Calculated properties

With hybrid DFT (HSE06), we obtain for H_i near the o-Hf0.5Zr0.5O2(100)/a-Al2O3 interface (amorphous Al2O3 layer, 1.4 Å away from interface 1, bonded to 1 oxygen when the charge is +1, and to 1 hafnium and 1 zirconium when it is -1) (remark: one site in one model; the H stays a proton, with its electrons on the stack's own atoms; its depth differs with its charge; this method missed its lab check) an effective correlation energy U (charge 0) of -1.90 eV.